vdW-DF2 run on GeH4 adsorbed on bare NiSi(010), in the setting Pnma, whose b is the shortest axis, coverage 0.89 per nm², intact (remark: partly dissociated, with a bond stretched by over 18%; the thin slab distorts; the surface is metastable, as it has a lower form; at best metastable, as a reacted form is lower in r2SCAN+rVV10) finished: length of the shortest adsorbate-to-surface Ge-Ni bond = 2.48 Å